| Compound | System | Method | Remark | Initial-state O 1s core-level binding energy shift relative to the O average in the defect-free film [eV] | Defect-induced initial-state shift in the O 1s binding energy of the same atom [eV] |
|---|---|---|---|---|---|
| amorphous-phase InGaZnO4 | O atom (bonded to 2 In and 1 Ga; 3.42 Å from the defect) at an O vacancy holding two H (charge +2; as one H on metal and a hydroxyl; the missing O was bonded to 1 In and 2 Ga; nearest metals Ga at 1.9 Å, Ga at 2.1 Å, In at 2.3 Å, Zn at 2.9 Å and Zn at 3.1 Å) | r²SCAN | not checked against measurements; a learned potential made the glass; includes a lasting rearrangement of the glass; without the cell's charged background, about 0.2 eV higher per unit of positive charge; with the core hole its sign may differ | -0.21 | 0.37 |